Simulation summary

delafossite copper indium oxide (R-3m) (-1.5% uniaxial strain along [1-100]) was studied in PBEsol, where its strain-induced change in total energy equals 1.448 meV per atom and its axial stress under uniaxial loading (tensile positive) equals -1.949 GPa.